First-principles data

## (01-12)-oriented InF3 surface, ligand transfer F* + AlCl(CH3)2 → CH3* + AlFCl(CH3), which hands CH3 to a top In atom (originally bonded to 6 F), 1.17 nm² surface cell
rev-vdW-DF2//r2SCAN+rVV10 results
remark: not checked against measurements
lowest bound-state energy found, referenced to the separated reactants: -2.99 eV
ΔE_reaction, most strongly bound state found to noninteracting products: 2.41 eV

## H abstraction, Mo((CH3)3CN)2(N(CH3)2)2(ads) → Mo((CH3)3CN)2(CH3NCH2)(N(CH3)2)(ads) + H(ads), on Mo(110) with 14.3 Si atoms/nm² preadsorbed, surface cell area 1.75 nm²
harmonic transition-state theory on r2SCAN+rVV10//rev-vdW-DF2 results
remark: the same calculation in rev-vdW-DF2 missed its lab check on clean surfaces' barriers; the surface itself rearranges; an adsorbed state may be short-lived
log10(k_rev/s⁻¹) at 300 °C, per site at unit coverages: -4.4

## bare monoclinic HfO2(-111), band of the antisymmetric deformation of CH3 bonded to Si (6 modes per cell) at the reacting site after the step SiMe3Cl → SiMe3* + Cl*, 1.3 nm² cell
r2SCAN+rVV10 results
remark: such values missed their lab check in r2SCAN+rVV10; the product may have lower forms
harmonic wavenumber of the lowest mode in the band: 1432 1/cm
harmonic vibrational frequency of the band's highest mode: 1463 1/cm

## wurtzite AlN in P63mc, vacancy of Al next to a vacancy of N, net spin 1 μB at charge +3 and 0 μB at charge +2, in a metastable form at charge +2
DD-r2SCAN results
remark: the spin is unsure; may be a broken-symmetry spin state; the carrier changes its orbital on the way; such barriers missed their lab check, and real ones can be far lower
hole capture barrier Eb (classical, CCD, initial charge state q = +2): 0.01 eV
nonradiative hole capture barrier in the Marcus approximation, charge state +2 before capture: 0.02 eV